Calculated properties

* pre-reaction complex of the gas-phase protolysis Ta(CH3)3Cl2 + CH3SH → Ta(CH3S)(CH3)2Cl2 + CH4, singlet: ωB97X-D3(BJ) entropy at 298 K and 1 bar relative to the separated reactants -163.2 J/(mol K), total Hirshfeld charge on the first reactant's atoms -0.22 e
* normal spinel magnesium aluminate, manganese interstitial: DD-RSH-CAM (remark: a lower state may be missing; a charge may not be stable; a further charge may be stable; this method missed its lab check) lowest stable charge -3 e
* amorphous indium gallium oxide with an atomic In:Ga ratio of 2:1, O atom (neighbours Ga at 1.86 Å (which has 4 O), Ga at 1.90 Å (5 O), In at 2.28 Å (6 O), In at 2.45 Å (6 O)), defect-free, quenched sample 2, 1 eV broadening, energy scale calibrated to ZnO's measured peak: r²SCAN with half a core hole (remark: such values missed their lab check; a learned potential made the glass) onset of the O K-edge absorption (where the cross-section reaches 0.25 Mb) 532.51 eV, centroid of the O K-edge absorption (over 528 to 548 eV) 538.96 eV, peak energy of the O K-edge absorption (1st of 2 peaks) 535.7 eV, peak energy of the O K-edge absorption (2nd of 2 peaks) 538.5 eV
* the transition state for diffusion of N into the Al-terminated Al3Ti(110) surface, the most weakly bound atom of an adsorbed layer of 5.7 N atoms/nm² (4 per cell), with the others left on the surface, between its most stable site up to 2.15 Å deep and that 2.15 to 5 Å deep: rev-vdW-DF2 height of N above the clean surface's top atoms -0.82 Å, distance from N to the nearest Ti 1.86 Å, distance from N to the nearest Al 1.92 Å, distance from N to the nearest other N of the layer 2.77 Å, Bader charge of N -2.19 e
* amorphous gallium zinc oxide with an atomic Ga:Zn ratio of 1:1, O atom (bonded to 2 Ga and 1 Zn; 3.35 Å from the defect) at interstitial H (charge -1; as H on metal; nearest metals Zn at 1.7 Å, Zn at 1.7 Å, Zn at 2.8 Å, Zn at 3.1 Å and Ga at 3.2 Å): HSE06 on r²SCAN geometries (remark: such values missed their lab check; a learned potential made the glass; usually not the lowest form at this charge) quadrupole coupling C_Q of ¹⁷O 5.29 MHz
* gaseous PbF, name: lead monofluoride: binary-encounter-Bethe (BEB) theory on G0W0 levels//ωB97X-D3(BJ) (remark: not checked against measurements; too low, as an outer core shell is left out) total electron-impact ionization cross section at 50 eV 5.52 Å², total electron-impact ionization cross section at 70 eV 5.63 Å², total electron-impact ionization cross section at 100 eV 5.37 Å², total electron-impact ionization cross section at 200 eV 4.23 Å², total electron-impact ionization cross section at 500 eV 2.50 Å², total electron-impact ionization cross section at 1000 eV 1.52 Å²
* V_O in a-In-Ga-Zn-O (In:Ga:Zn = 1:3:6), 154-atom sample no. 6: HSE06 + transition-state theory with r²SCAN prefactors (remark: a learned potential made the glass; not checked against measurements; corrected for the glass's own relaxation) log10 of the defect's diffusivity in cm²/s (charge +2, at 100 °C) -21.4
* (Mg, Si)-codoped w-AlN with Mg on 8.33% and Si on 8.33% of cation sites, (0001) film at +3% biaxial strain, one quasi-random Al40Mg4Si4N48 cell, uniform polarization reversal through the layered hexagonal structure: HSE06 on r²SCAN+rVV10 geometries computed band gap (at the transition state) 4.5 eV
* 16-formula-unit anatase TiO2 cell containing 1 P_Ti and 1 N_O, lowest arrangement found, stress-free, space group P1, the ideal anatase cell's axes a ≤ b, single domain at 0 K and fixed strain: PBEsol (remark: the same calculation in r2SCAN+rVV10 missed its lab check; the cell is polar, so this may be a frozen ferroelectric's response) mean static permittivity 45.3, static permittivity along a 54.0, static permittivity along b 55.8, static permittivity along c 26.0
* regular near-interface Hf-O bond for (100)-oriented orthorhombic Hf0.5Zr0.5O2 on amorphous SiO2, 0.2 Å into the orthorhombic Hf0.5Zr0.5O2 from interface 1, total charge 0, reaction: among the atoms of Hf-O + HF, a step that breaks Zr-O, Hf-O, Hf-O, Hf-O, Si-O and F-H and forms Zr-O, Hf-O, Hf-O, Si-F and O-H: HISS (remark: one path at one site in one model; an end point may not be fully relaxed; not checked against measurements) energy of the initial state relative to the neutral site alone and HF in the gas -0.33 eV
* aluminum nitride, iridium dopant on an aluminum site, charge -2, spin 1, about C3v symmetry, nucleus: Al with 4 N at 1.82 to 1.91 Å, 3.48 Å from the atom with the most spin, mean of 3 alike: HSE06 quadrupole coupling eQVzz/h of ²⁷Al -5.67 MHz, field-gradient asymmetry η 0.14, net spin on the atom (in its Voronoi cell) 0.004 electrons, net s spin on the atom (in its PAW sphere) -0.001 electrons, net d spin on the atom (in its PAW sphere) 0.001 electrons
* silicon nitride in P31c, α-Si3N4-type structure, in tension along [10-10], other stresses relaxed: PBEsol (remark: not checked against measurements) engineering tensile strain at the peak stress 18.3 %
* CH3O adsorbed on CO-precovered Ir(211) with 9.1 CO per nm², 1.09 nm² cell: r²SCAN+rVV10//rev-vdW-DF2 (remark: the same calculation in rev-vdW-DF2 missed its lab check on clean surfaces) formation energy (against CH4(g), H2O(g) and H2(g)) 1.40 eV, change in adsorption energy from the clean surface (positive if weaker) 1.19 eV
* monoclinic hafnium oxide, tungsten dopant on a hafnium site next to an oxygen self-interstitial, charge +1, spin 1/2, about C1 symmetry, nucleus: O with 2 O at 2.03 to 2.25 Å and 3 Hf at 2.11 to 2.36 Å, part of the defect and with the most spin: PBEsol on HSE06 geometries (remark: this charge is never the stable one) isotropic ¹⁷O hyperfine coupling a -39.5 MHz, axial ¹⁷O hyperfine coupling b (A∥ = a + 2b) -82.3 MHz, quadrupole coupling eQVzz/h of ¹⁷O -6.88 MHz, net spin on the atom (in its Voronoi cell) 0.517 electrons
* bond-breaking step that turns adsorbed CH3CH2CH2 into adsorbed CH3CHCH2 plus hydrogen adatom on Hf/N-terminated HfN(100): RPBE//rev-vdW-DF2 (remark: not checked against measurements) reaction energy (each species adsorbed separately) 0.37 eV
* trinickel aluminide in Pm-3m, iodine trapped by the nickel vacancy, I next to 11 Ni and 1 Al, one Al atom moved from its own site to a site of Ni, including the vacancy's formation, I taken from I2 gas, removed Ni referred to the pure element: r²SCAN+rVV10 on rescaled r²SCAN geometries (remark: not checked against measurements; run without spin, though r2SCAN would give the crystal moments) solution energy (without zero-point energy) 2.81 eV, solution energy (with zero-point energy from r2SCAN) 2.84 eV
* amorphous SiO2 with 1.4 free OH per nm², reaction Si(acac)2* + Hacac(g) → Si(acac)3* + H* (on O) at a top Si atom (originally bonded to 4 O), 1.45 nm² cell: ωB97M-V//r²SCAN+rVV10 (remark: not checked against measurements; a state may be metastable; another Si also takes a fifth neighbour, which the equation doesn't show; crowded by its periodic images; one patch of a glass that a learned potential made; the site is in a strained three-membered ring; the surface is metastable, as it has a lower form) reaction energy of the ligand's uptake -0.57 eV
* Al3V in I4/mmm, antisite disorder, D022 structure, long-range order parameter 0.75, where 1 is ordered and 0 random, begun with parallel moments, atoms at rest, averaged over directions: PBEsol + Kubo-Greenwood (remark: not checked against measurements; unreliable and perhaps mostly an artifact, as the method gives even the perfect crystal a sizable resistivity; the host has few or slow carriers, so it may be off severalfold) residual resistivity of one spin channel alone (spin parallel to the starting moments) 500 μΩ cm, residual resistivity of one spin channel alone (spin antiparallel to the starting moments) 500 μΩ cm
* antiferrodistortive strontium titanate, platinum dopant on a titanium site, charge -1, spin 1/2, about C1 symmetry, nucleus: O with 1 Ti at 1.88 Å, 1 Pt at 2.01 Å and 3 Sr at 2.63 to 2.90 Å, 2.01 Å from the atom with the most spin, mean of 2 alike: HSE06 (remark: some of the distortion may be the host's own) principal ¹⁷O hyperfine value (smallest in size) -12.1 MHz, principal ¹⁷O hyperfine value (middle in size) -12.1 MHz, principal ¹⁷O hyperfine value (largest in size) -18.4 MHz, core-polarization part of the isotropic ¹⁷O hyperfine coupling 1.19 MHz
* δ-ZnCl2(100) surface, ligand transfer Cl* + Sn(acac)2 → acac* + SnCl(acac), which hands acac to a top Zn atom (originally bonded to 4 Cl), 1.82 nm² cell: rev-vdW-DF2//r²SCAN+rVV10 (remark: not checked against measurements) adsorption energy before reaction (negative if bound) -0.57 eV, reaction energy (from the separated reactants to the adsorbed products, before desorption) 0.48 eV, reaction energy (from the separated reactants to the separated products, in the surface's lowest form found) -0.08 eV
* Si–O bond scission in SiH2(GeH3)-OH, a molecular model of SiGe, via acidic hydrolysis with H3O⁺ in water, 3 further explicit waters, etchant at 1 mol/L, associative path: ωB97M-V/C-PCM//B3LYP-D4 (remark: this method missed its lab check; probably too high, as the hydronium must stay beside the bond) Gibbs energy of the reactant complex relative to the separated reactants (25 °C) 39.8 kJ/mol, Gibbs energy of the intermediate relative to the separated reactants (adduct, 25 °C) 45.4 kJ/mol, Gibbs energy of the product complex relative to the separated reactants (25 °C) 36.8 kJ/mol
* P63mc phase of AlN incorporating 1.3×10²¹ C atoms per cm³ in place of 2.78% of its Al atoms, periodic array of neutral dopants, at the undoped r2SCAN lattice, site symmetry m, no spin-orbit coupling: r2SCAN (remark: not checked against measurements) computed mean energy of the minority-spin impurity band in the gap (above the valence band edge) 0.91 eV, computed bottom of the minority-spin impurity band in the gap (above the valence band edge) 0.83 eV, computed top of the minority-spin impurity band in the gap (above the valence band edge) 0.97 eV, filling of the minority-spin impurity band in the gap 100 %, share on C of the minority-spin impurity band in the gap 0.0 %, share on C's neighbors of the minority-spin impurity band in the gap 69 %
* thermal (non-plasma) ALD process for NiAl on Al-terminated NiAl(100) with sequential bis(ethylcyclopentadienyl)nickel and Al(CH3)3 exposures, doses: 10 Pa for 2 s then 100 Pa for 10 s, with 5 s purges: a mean-field microkinetic model on optB88-vdW//rev-vdW-DF2 (worse than guessing on published processes) (remark: this model missed its lab check; the model has no sink for the precursor's carbon, so any that stays limits growth; saturation is unsure, as dense layers rebuild the surface; the cycles deposit an excess of the co-reactant's metal, with solid C favoured; the co-reactant alone keeps depositing its own metal) net Al growth per cycle (400 °C) 2.8 atoms/nm², net Ni growth per cycle (400 °C) 0.00 atoms/nm²
* (111) surface of CoSi2, terminated by a Si-Co-Si trilayer and initially bare, after adsorbing 24.6 O per square nanometre, removal of one surface atom as SiO(g), 1.10 nm² cell: r²SCAN+rVV10 (remark: not checked against measurements; a rebuilt layer, which a real surface needn't reach; an upper bound; the slab may be too thin) removal energy (at the easiest site found, with any ligands taken from the surface) 6.28 eV
* the reaction HCOOH* → HCO* + OH* on Ru(10-15) precovered with 8.9 CO per nm², 1.35 nm² cell: harmonic transition-state theory on optB88-vdW//rev-vdW-DF2 (remark: the same calculation in rev-vdW-DF2 missed its lab check on clean surfaces' barriers; the barrier may be too high, as the path starts above the reactants' lowest state; the layer rearranges into a higher form than its reference, and a lower one may exist; the search may have missed a lower arrangement of the layer; any barrier to entering the layer is left out) log10 of the reaction probability per collision from the gas (300 °C, if the layer doesn't block it) -7.0
* atomic F adsorbed on Ru/Si-terminated CsCl-type RuSi(110) precovered with 14.4 Ru per nm², 0.97 nm² cell: rev-vdW-DF2 (remark: this method missed its lab check on clean surfaces; the surface itself rearranges; the program warned about an electronic state) adsorption energy (negative if bound) -4.93 eV, change in adsorption energy from the clean surface (positive if weaker) -0.22 eV
* fluorinated β-Ga2O3 (010) surface with an F coverage of 11.6 nm⁻², ligand transfer F* + SiCl2(CH3)2 → Cl* + SiFCl(CH3)2, which hands Cl to a top Ga atom (originally bonded to 3 F and 2 O), 1.37 nm² cell: r²SCAN+rVV10 (remark: the ligand ends on another atom; the surface is metastable, as it has a lower form) zero-point correction to the reaction energy (from the separated reactants to the separated products) 0.01 eV
* MoOCl4* + SiI3* -> MoOCl3* + SiClI3* on Si-terminated Mo5Si3 (110): harmonic transition-state theory on r²SCAN+rVV10//rev-vdW-DF2 (remark: the same calculation in rev-vdW-DF2 missed its lab check on barriers; a bond is so stretched that an adsorbate may be little more than its pieces; a much lower path may exist; the path's real top is probably higher; only an estimate, as no saddle converged) log10 of the backward rate constant in s⁻¹ (300 °C, per site at unit coverages) -17.6
* one Hf atom on free-standing monolayer 1T-TiS2 with two S vacancies, one in each face and as close as they can be: HSE06+rVV10 on r²SCAN+rVV10 geometries (remark: not checked against measurements; the empty opening is metastable; a trap on the path costs more to leave) barrier to pass through the sheet from where it lands 0.23 eV
* InN(0001)-2×2, N adatom structure, H-covered, reaction SiH4(g) + H* → SiH3* + H2(g) (exchange with a surface group; the molecule's Si atom gives one of its own H atoms to the leaving group, and takes the surface's) at a surface N adatom, 1.30 nm² cell: rev-vdW-DF2//r²SCAN+rVV10 (remark: not checked against measurements) adsorption energy before reaction (negative if bound) -0.24 eV, reaction energy (from the separated reactants to the separated products) -0.26 eV, reaction energy (from the separated reactants to the adsorbed products, before desorption) -0.32 eV, desorption energy of the gaseous product 0.06 eV
* polar o-phase (Pca21) Hf0.5Zr0.5O2 (111) layer between two grounded Rh (111) contacts, 6 cation planes thick, ordered alloy, fcc Rh strained to fit the film, abrupt single-domain model, polarization counted from cubic fluorite, with 1/2 O removed for each outermost cation at its top interface, polarized toward the top interface: PBEsol on r²SCAN+rVV10 geometries (remark: not checked against measurements; includes any change in the interface's reconstruction) energy change from the stoichiometric interface (relative to O2 at 0 K, uncorrected) 3.08 eV per O removed
* a single Fe adatom at a close-packed step of Ta(110): RPBE energy at the step's foot relative to the terrace -0.572 eV